DFT results

| Formula | Case | Functional | Remark | Ru 3d5/2 binding energy (referenced to the vacuum level of the adsorbate-free surface, calibrated to one measured line) [eV] |
|---|---|---|---|---|
| (0001)-oriented α-Al$_2$O$_3$ with its surface hydroxylated to 15.3 bridging OH per nm² | Ru atom (in a molecule with no bond to the surface; bonded to 10 C) of intact adsorbed RuCp2, at a coverage of 0.73/nm² | r2SCAN ΔSCF on r2SCAN+rVV10 geometries | its lab check passed, but had no case like this; its calibration, in a metal, may not carry over; less sure for a transition metal in a compound | 284.94 |